DFT results

Formula	Space group	Theory	Result	observed
AgPS	Pnma, #62	r²SCAN	density 4.55 g/cc; formation energy ΔEcp relative to the most competing phases 35 meV atom⁻¹; cohesive energy 3.23 eV per atom	-
CdI2-type MgBr2	P-3m1	r2SCAN+rVV10	density 3.85 g/cc; cohesive energy 3.29 eV per atom	density = 3.72 g/cm³ (trigonal), cohesive energy = 222.9 kcal/mol
Rb3Er2SbS6	C2/m, #12	r²SCAN	density 4.63 g/cc; formation energy ΔEcp relative to the most competing phases 28 meV atom⁻¹	-
Ca3AlO	Pm-3m	r²SCAN	density 2.42 g/cc; formation energy ΔEcp relative to the most competing phases 13 meV atom⁻¹; cohesive energy 3.94 eV per atom; Fermi-level density of states 0.54 per eV per atom	-
KY4In2N3	R-3m, #166	GGA-PBEsol	density 5.49 g/cc; formation energy ΔEcp relative to the most competing phases 102 meV atom⁻¹; Fermi-level density of states 0.47 per eV per atom	-
BaHf(BO3)2	R-3, #148	r²SCAN	density 5.53 g/cc; formation energy ΔEcp relative to the most competing phases -34 meV atom⁻¹; cohesive energy 6.99 eV per atom	-
CsTh2I5	P-1, #2	r2SCAN+rVV10	density 6.27 g/cc; formation energy ΔEcp relative to the most competing phases 45 meV atom⁻¹; cohesive energy 3.93 eV per atom	-
Sr7In	Pnma, #62	r²SCAN	density 2.93 g/cc; cohesive energy 2.03 eV per atom; Fermi-level density of states 0.66 per eV per atom	-
ScTa3N4	P-3m1, #164	r²SCAN	density 12.53 g/cc; formation energy ΔEcp relative to the most competing phases 169 meV atom⁻¹; cohesive energy 7.32 eV per atom; Fermi-level density of states 0.29 per eV per atom	-
Bi2Se	P-3m1, #164	r2SCAN+rVV10	density 8.60 g/cc; formation energy ΔEcp relative to the most competing phases 19 meV atom⁻¹; cohesive energy 2.82 eV per atom; Fermi-level density of states 0.10 per eV per atom	-
Sr2La5Th5O18I3	Cmcm, #63	r²SCAN	density 6.49 g/cc; formation energy ΔEcp relative to the most competing phases 79 meV atom⁻¹; cohesive energy 6.87 eV per atom	-
Mg4ZnO5	Cmmm, #65	r²SCAN	density 4.31 g/cc; formation energy ΔEcp relative to the most competing phases 18 meV atom⁻¹; cohesive energy 4.94 eV per atom	-